DFT results

Formula; Space group; Functional; Remark; Highest-frequency Γ mode without LO–TO splitting [cm^-1]
GeLiP; P63mc; r2SCAN+rVV10; without LO-TO splitting; 380
O5PaTa; Pma2; r²SCAN; without LO-TO splitting; 877
cobalt oxyhydroxide; Pmn21; r2SCAN+rVV10; without LO-TO splitting; 1659
Ag2Rb2SiTe4; Ibam; r2SCAN+rVV10; without LO-TO splitting; 364
CsH4F5; Fdd2; r²SCAN; without LO-TO splitting; 3454
Li5O8V3; C2/c; PBEsol+U; without LO-TO splitting; 696
LiClO4; Cmcm; r²SCAN; without LO-TO splitting; 1219
AcNaO2; I41/amd; r²SCAN; without LO-TO splitting; 356